First-principles data

compound  space group  case  theory  remark  electron effective mass m* [m_0]
FrAgS  Cmcm, No. 63  -  DFT (PBEsol)  -  0.33
BZO  R-3, No. 148  -  DFT-LDA  -  0.49
PbSbO2I  Cmcm  -  r2SCAN meta-GGA  doubtful: two programs disagree under PBEsol  0.36
RaSr2S3  P-3m1  -  r2SCAN+SOC  -  0.44
La2PbI2  P-3m1, No. 164  -  DFT-LDA  doubtful: the gap is so narrow that the bands may be inverted  0.27
CdZn3Se2Te2  P3m1  -  r2SCAN+D3(BJ)-ATM  -  0.11
InSbO4  Cmmm  -  DFT (PBEsol)  -  0.18
Tl2ZrBr6  R-3, No. 148  -  TASK  -  1.80
KRhSeS  C2/m, No. 12  -  SOGGA  doubtful  0.51
CdAt2  P-3m1, No. 164  -  rev-vdW-DF2  -  0.11
Sn2ZrTiO6  I4mm, No. 107  -  TASK  doubtful  1.20
HfSn2S4Se2  C2/m, No. 12  two-dimensional crystal, layer count 1  rVV10  -  0.60